Calculated properties

* splitting of surface-bound CH3OH into surface-bound CH2OH and H on the ruthenium (10-15) surface already carrying 1.8 ethylcyclopentadienyl ligands per square nanometer, lateral cell area: 1.69 nm²: rev-vdW-DF2 (remark: this method missed its lab check on clean surfaces' barriers) intrinsic activation energy of the surface step, from the adsorbed reactant 0.58 eV, reverse activation energy relative to the separately adsorbed products 1.02 eV
* surface reaction CH2CCHC_ads → CH2C_ads + CHC_ads on Ir(111) with an O precoverage of 3.9 × 10¹⁴ atoms/cm², lateral cell area: 1.03 nm²: rev-vdW-DF2 (remark: this method missed its lab check on clean surfaces' barriers) intrinsic activation energy of the surface step, from the adsorbed reactant 1.44 eV, reverse activation energy relative to the separately adsorbed products 0.90 eV, TS energy shift, covered minus clean surface, gas-referenced 0.37 eV
* the reaction Rh(C2H4)2(acac)* → Rh(CH3C(O)CHC(CH2)O)(C2H4)2* + H* on Rh(111) precovered with 10.2 H per nm², 1.57 nm² cell, acac: acetylacetonate: r2SCAN+rVV10//rev-vdW-DF2 (remark: the same calculation in rev-vdW-DF2 missed its lab check on clean surfaces' barriers; the slab's lower magnetic state isn't used) intrinsic activation energy of the surface step, from the adsorbed reactant 0.44 eV, TS energy shift, covered minus clean surface, gas-referenced 0.42 eV